Computed values

CsBaIrH6 [F-43m]; HSE06+SOC; calculated largest energy gap near the Fermi level 3.765 eV; calculated highest occupied to lowest unoccupied eigenvalue gap 3.765 eV
AsS [P212121], Cl substituting for S (site 1 of 2), 1 in 16; HSE06+D3(BJ); substitution energy 0.15 eV
NaSr3Sb2H [Immm]; SevenNet-0 (machine-learned potential); heat of formation -0.89 eV per atom
Pb3Se2Te (10-10) [P-3m1], t_film = 11.4 Å; optB88-vdW; E_vac − E_VBM 4.99 eV
chalcopyrite CuGaS2 [I-42d], Rh substituting for Cu, 1 in 8; HSE06 (remark: doubtful: the run may have ended in a false, metastable or unconverged electronic or spin state); calculated largest energy gap near the Fermi level 0.652 eV; calculated highest occupied to lowest unoccupied eigenvalue gap 0.000 eV; vs measured: undoped CuGaS2 (I-42d): band gap = 2.4 eV
Mn3Ir2Se8 [C2/m]; HSE06 (remark: not the ground state); DOS within ~0.4 eV of EF 0.169 states/eV per atom; spin polarization near EF 83.57 %; max. atomic spin moment ms 4.638 μB
CaB2O4 [P1], neutral vacant O site (site 2 of 4), 28 atoms/cell; HSE06; calculated largest energy gap near the Fermi level 5.714 eV; calculated highest occupied to lowest unoccupied eigenvalue gap 5.714 eV
Hf2ScRu4In [P2/m]; PBEsol; heat of formation -0.55 eV per atom
Sr3Ga4 (010) [Immm], t_film = 9.4 Å; HSE06; DOS within ~0.2 eV of EF 0.569 states/eV per atom
RbSrCl2Br (101) [P4/mbm], t_film = 9.4 Å; rMS-RPBEl; EA 1.57 eV
ZrTiSe2Te2 [Pm], sheet, 1 layer; r2SCAN+D3(BJ); electron work function 5.13 eV
tetragonal SiS2, substitutional Fe on the Si site, 1 out of 8; PBEsol+SOC; net spin magnetization integrated over the cell 3.996 μB; max. atomic spin moment ms 2.915 μB; magnitude of the largest atomic orbital magnetic moment 0.030 μB
Nb5WMn4 (110) [P4/mmm], t_film = 8.7 Å; optB88-vdW (remark: doubtful: it includes the strain energy of another functional's geometry); E_surf 2.88 J/m²
Pt2SSe2Te [P2_1], sheet, 3 ML; rVV10 (remark: doubtful); E_vac − E_VBM 5.76 eV
In4Ga2AlP7 [R3m], neutral vacant P site (site 3 of 7), 42 atoms/cell; AM05 (remark: doubtful); calculated largest energy gap near the Fermi level 0.486 eV
WMoCr (100) [P4/nmm], t_film = 4.6 Å; LDA; electron work function 4.33 eV
InAsS3 [Immm]; HSE06; D_calc 3.445 g/cm3; average nearest-neighbour interatomic distance 2.362 angstrom; a 7.266 angstrom; b-axis length 8.144 angstrom; c 9.315 angstrom; mean bond length at the As site for 4-fold coordination 2.174 angstrom
ScRh6As4 [P-6m2]; r²SCAN; a 7.208 angstrom; c 3.721 angstrom
Y3ScIr4 [P4/mmm], (110) surface, 9.3 Å film; PET-OMat-S (machine-learned potential); E_surf 1.40 J/m²
Ag5Cu4 [I4/mmm]; vdW-DF-cx; DOS within ~0.4 eV of EF 0.298 states/eV per atom
Sc3Pt2Al (100) [Immm], t_film = 7.1 Å; r²SCAN; average nearest-neighbour interatomic distance 2.668 angstrom; distance between the top and bottom atomic planes of the slab 5.941 angstrom; shortest interatomic contact 2.533 angstrom
MoO3-II [P2_1/m], substitutional Ru on the Mo site, 1 out of 8; rVV10; net spin magnetization integrated over the cell 2 μB; max. atomic spin moment ms 0.779 μB
Cd2Zn3S3Se2 [Imm2], (100) surface, 7.9 Å film; HSE06; E_surf 0.37 J/m²
Zr5VRu4 (110) [P4/mmm], t_film = 9.1 Å; r²SCAN (remark: doubtful); DOS within ~0.2 eV of EF 0.659 states/eV per atom; spin polarization near EF 4.62 %; max. atomic spin moment ms 2.769 μB
BiAlTe3 (001) [P2_1/m], t_film = 21.4 Å; HSE06; E_vac − E_VBM 4.40 eV
ZrNb2MoS8 [P3m1], substitutional Cr on the Nb site (site 1 of 2), 1 out of 6; rVV10; DOS within ~0.4 eV of EF 0.390 states/eV per atom; spin polarization near EF -21.87 %; net spin magnetization integrated over the cell 3.22 μB; max. atomic spin moment ms 1.801 μB
AsS2 [P2_1], substitutional Ga on the S site (site 3 of 8), 1 out of 16; OFR2; calculated largest energy gap near the Fermi level 0.625 eV; calculated highest occupied to lowest unoccupied eigenvalue gap 0.257 eV
MgRhPtAl [F-43m]; HSE06; DOS within ~0.4 eV of EF 0.301 states/eV per atom
YLuO3 (11-20) [R3c], t_film = 5.7 Å; WC; E_vac − E_VBM 5.40 eV
ilmenite-type SnTiO3 [R-3], sheet, 1 layer; r2SCAN+rVV10; EA 3.27 eV
BaPd4B [Pnma], neutral vacant B site, 24 atoms/cell; r2SCAN+rVV10; DOS within ~0.4 eV of EF 0.311 states/eV per atom
CaY2InN [P4/mmm]; HSE06; DOS within ~0.4 eV of EF 0.142 states/eV per atom; Hill-averaged shear modulus GH 67.02 GPa; Hill Young's modulus EH 157.1 GPa; C11 167.7 GPa; C12 51.43 GPa; C13 34.55 GPa